DFT results

- Eu-Ag compound EuAg5 [F-43m]: DFT (PBEsol) lowest optical phonon at the zone centre (negative if imaginary) 54.76 cm⁻¹
- ScPS2 [Cm]: PET-MAD-S 1.6 (machine-learned potential) lowest optical phonon at the zone centre (negative if imaginary) 93.20 cm⁻¹